DFT results

formula; space group; theory; result
NaRbN₄; I4₁/amd, no. 141; r²SCAN; "T_vis of a 10 nm film 99 %; spectral width of the hyperbolic regime 0.44 eV; avg. Im ε_inter for λ from 800 to 2500 nm 6.4"
Bi₃NiTe; P2₁/m, no. 11; r²SCAN+rVV10; "number of electrons in occupied 5s states per Te atom 1.9; occupied Te 5s band center relative to the Fermi level -11.00 eV; number of electrons in occupied 5p states per Te atom 4.3; occupied Te 5p band center relative to the Fermi level -2.52 eV"
Mn₂LiF₇; C2/c, no. 15; r²SCAN+U shifted to the HSE06 gap; "lowest photon energy with direct absorption coefficient α_dir ≥ 1 μm⁻¹ 3.39 eV; theoretical onset energy in excess of the band gap Eg 0.06 eV; lowest photon energy with direct absorption coefficient α_dir ≥ 10 μm⁻¹ 3.81 eV; coefficient of direct absorption for 589 nm light 0.00 per μm; limiting efficiency of a 0.5-micrometre-thick solar cell based on the direct absorption spectrum 1.7 %"
FeMg₃Ca₄Si₈O₂₄; P1, no. 1; r²SCAN+U; electron effective mass m* 14.00 m0
CdGeIrO₆; P-31c, no. 163; r²SCAN; electron effective mass m* 1.80 m0
PtNi₃Fe₂; C2/m, no. 12; r²SCAN; "ρλ along the worst axis 12.6 ×10⁻¹⁶ Ω m²; degree of spin polarization of the current 81 %"
ScKH₂As₂O₈; C2/c, no. 15; r²SCAN; "electric field gradient Vzz at K -2.87 ×10²¹ V/m²; asymmetry parameter of the electric field gradient at K 0.42; magnitude of the K quadrupole coupling constant 4.18 MHz; highest nuclear quadrupole resonance frequency of potassium 2.15 MHz; electric field gradient Vzz at Sc -0.59 ×10²¹ V/m²; asymmetry parameter of the electric field gradient at Sc 0.16"
Zn₃Sr₄Sb₈; I-42m, no. 121; r²SCAN+rVV10; "mean Bader charge on strontium atoms 1.40 e; mean Bader charge on zinc atoms 0.22 e; mean Bader charge on antimony atoms -0.78 e"